We ran strained cells' levels (r2SCAN, without spin-orbit coupling) on ZnSb2 [Pna21] (temperature: 600, bands: hse06, carriers: electrons, doping: 19) and found that its electrons' deformation potential is 1.5 eV.
When ordered Ge₀.₈Si₀.₂Te [#160] (temperature: 600, bands: hse06, carriers: electrons, doping: 19) is calculated with strained cells' levels (r2SCAN, without spin-orbit coupling), the electrons' deformation potential is 2.7 eV.
When ZrBa₂Te₂Se₂ [#55] (temperature: 900, bands: hse06, carriers: electrons, doping: 19) is calculated with strained cells' levels (r2SCAN, without spin-orbit coupling), the electrons' deformation potential is 2.0 eV.
We ran strained cells' levels (r2SCAN, without spin-orbit coupling) on Bi₈Sn₂CuCo₉Zr₁₀ [#81] (temperature: 900, bands: hse06, carriers: electrons, doping: 19) and found that its electrons' deformation potential is 0.6 eV.
When wurtzite GaSb [P63mc] (temperature: 900, bands: hse06, carriers: electrons, doping: 19) is calculated with strained cells' levels (r2SCAN, without spin-orbit coupling), the electrons' deformation potential is 8.3 eV.
We ran strained cells' levels (r2SCAN, without spin-orbit coupling) on UPbK₂O₆ [#225] (temperature: 900, bands: hse06, carriers: electrons, doping: 19) and found that its electrons' deformation potential is 2.3 eV.
When Li5SrMgBi2Sb [R3m] is calculated with strained cells' levels (r2SCAN, without spin-orbit coupling), the electrons' deformation potential is 2.4 eV.
When vanadia [#12] is calculated with strained cells' levels (r2SCAN, without spin-orbit coupling), the electrons' deformation potential is 1.4 eV.
We ran strained cells' levels (r2SCAN, without spin-orbit coupling) on RhGeTe [Pbca] and found that its electrons' deformation potential is 1.8 eV.
When SnMg₄BaSb₂ [#166] (temperature: 900, bands: hse06, carriers: electrons, doping: 19) is calculated with strained cells' levels (r2SCAN, without spin-orbit coupling), the electrons' deformation potential is 2.8 eV.
We ran strained cells' levels (r2SCAN, without spin-orbit coupling) on Zn₂SrSb₂ [#62] (temperature: 300, bands: hse06, carriers: electrons, doping: 19) and found that its electrons' deformation potential is 5.4 eV.
When RhAsSe [#198] (temperature: 600, bands: hse06, carriers: electrons, doping: 19) is calculated with strained cells' levels (r2SCAN, without spin-orbit coupling), the electrons' deformation potential is 4.1 eV.
When Mg3CdSb4 [P21] (temperature: 300, bands: hse06, carriers: electrons, doping: 19) is calculated with strained cells' levels (r2SCAN, without spin-orbit coupling), the electrons' deformation potential is 0.6 eV.
We ran strained cells' levels (r2SCAN, without spin-orbit coupling) on In₂KCsSb₈ [#31] and found that its electrons' deformation potential is 3.6 eV.
When zinc blende beryllium polonide (temperature: 600, bands: hse06, carriers: electrons, doping: 19) is calculated with strained cells' levels (r2SCAN, without spin-orbit coupling), the electrons' deformation potential is 2.2 eV.
We ran strained cells' levels (r2SCAN, without spin-orbit coupling) on Cd₂HgMgS₄ [#121] and found that its electrons' deformation potential is 3.6 eV.
When ScCuTe₂ [#156] (temperature: 900, bands: hse06, carriers: electrons, doping: 19) is calculated with strained cells' levels (r2SCAN, without spin-orbit coupling), the electrons' deformation potential is 1.1 eV.
When disilicon tritelluride [#12] (temperature: 900, bands: hse06, carriers: electrons, doping: 19) is calculated with strained cells' levels (r2SCAN, without spin-orbit coupling), the electrons' deformation potential is 0.8 eV.
We ran strained cells' levels (r2SCAN, without spin-orbit coupling) on NaAgSb2 [Pna21] (temperature: 900, bands: hse06, carriers: electrons, doping: 19) and found that its electrons' deformation potential is 1.8 eV.
We ran strained cells' levels (r2SCAN, without spin-orbit coupling) on Ga4Ge3SiO8N4 [P2] (temperature: 300, bands: hse06, carriers: electrons, doping: 19) and found that its electrons' deformation potential is 8.8 eV.
When CuBTe₂ [#122] (temperature: 900, bands: hse06, carriers: electrons, doping: 19) is calculated with strained cells' levels (r2SCAN, without spin-orbit coupling), the electrons' deformation potential is 2.2 eV.
When Nb₃Cu₇Cs₂Te₁₂ [#44] (temperature: 300, bands: hse06, carriers: electrons, doping: 19) is calculated with strained cells' levels (r2SCAN, without spin-orbit coupling), the electrons' deformation potential is 0.7 eV.
We ran strained cells' levels (r2SCAN, without spin-orbit coupling) on ordered Sn₀.₅Ge₀.₅Te [#160] and found that its electrons' deformation potential is 2.0 eV.
When HgAs₂ [#164] is calculated with strained cells' levels (r2SCAN, without spin-orbit coupling), the electrons' deformation potential is 2.5 eV.